r2SCAN gives NdGeBO₅ [P2₁/c] a max. polar LO freq. of 1208 cm-1. r2SCAN predicts that CaSnO3 [R-3] has a max. polar LO freq. of 650 cm-1.